Simulation summary

At the r2SCAN meta-GGA level, Sr₂Zn₃O₅ in Immm shows a density of 5.80 g/cm³, an energy above competing phases of 82 meV/atom and a cohesive energy of 4.32 eV/atom. At the rev-vdW-DF2 level, InTe₃ in Cmcm shows a density of 6.68 g/cm³, an energy above competing phases of 34 meV/atom and a states at Fermi level of 0.45 per eV per atom. According to r2SCAN meta-GGA, LaRhAs in I41md has a density of 7.96 g/cm³, an energy above competing phases of -1 meV/atom, a cohesive energy of 5.37 eV/atom and a states at Fermi level of 0.50 per eV per atom. At the r²SCAN+rVV10 level, ZrPd6Bi in P4/mmm shows a density of 11.88 g/cm³, an energy above competing phases of 12 meV/atom, a cohesive energy of 4.94 eV/atom and a states at Fermi level of 0.40 per eV per atom.